First-principles data

Calculations on Ag<sub>2</sub>Mg<sub>2</sub>In<sub>2</sub>TeSe<sub>5</sub> in P1 with DFT (r2SCAN) yield an atomic volume of 28.6 A^3/atom.
Calculations on Na<sub>2</sub>Cu<sub>2</sub>ZrTe<sub>4</sub> in C2/m with DFT (r2SCAN) yield an atomic volume of 25.8 A^3/atom.
With DFT (PBEsol), we obtain for Pb<sub>2</sub>Zn<sub>2</sub>Se<sub>3</sub>Te in C2 an atomic volume of 30.4 A^3/atom.
With PET-OMat-S (machine-learned potential), we obtain for Hg<sub>3</sub>S<sub>2</sub>Se in P-4m2 an atomic volume of 28.2 A^3/atom.
Calculations on Cd<sub>3</sub>Hg<sub>2</sub>S<sub>4</sub>Te in Imm2 ((100) plane strained biaxially by -1.5%) with DFT (PBEsol) yield an atomic volume of 26.3 A^3/atom.
With DFT (r2SCAN), we obtain for ScBiS3 in R3c (-0.8% uniaxial strain along [1-100]) an atomic volume of 23.9 A^3/atom.
With hybrid DFT (HSE06), we obtain for CaPdAgZn in R3m an atomic volume of 21.3 A^3/atom.
Calculations on Rb2VF4 in I4/mmm (+1% biaxial strain in the (001) plane) with MACE-MPA-0+D3(BJ) (machine-learned potential) yield an atomic volume of 18.1 A^3/atom.
Calculations on SnPbCd<sub>2</sub>SeTe<sub>3</sub> in Pm with SevenNet-0 (machine-learned potential) yield an atomic volume of 35.1 A^3/atom.
With SG4, we obtain for Sc<sub>3</sub>RuPt<sub>2</sub> in P4/mmm an atomic volume of 16.8 A^3/atom.
Calculations on CoPt2Al4 in R-3m (+2.4% biaxial strain in the (0001) plane) with MACE-MPA-0 (machine-learned potential) yield an atomic volume of 15.4 A^3/atom.
With hybrid DFT (HSE06), we obtain for BaPd2Zn2 in Fmmm an atomic volume of 21.7 A^3/atom.
With r²SCAN+rVV10, we obtain for ZnTlInSnP<sub>4</sub> in I-4 an atomic volume of 24.3 A^3/atom.
With DFT (PBEsol), we obtain for La<sub>2</sub>Ti<sub>4</sub>CoIr<sub>3</sub> in Amm2 an atomic volume of 18.9 A^3/atom.
Calculations on AcGaF6 in R-3m (at 8 GPa) with DFT (PBEsol) yield an atomic volume of 11.9 A^3/atom.
With optB86b-vdW, we obtain for Sr2Pd2FeRuGe4 in C222 an atomic volume of 19.0 A^3/atom.